DFT (LDA) predicts that H2InIBr4 (space group P1) (remark: doubtful: it includes the strain energy of another functional's geometry) has a H2InI5–H2InBr5 mixing energy (P1 endmembers as reference) of 14.74 meV/atom.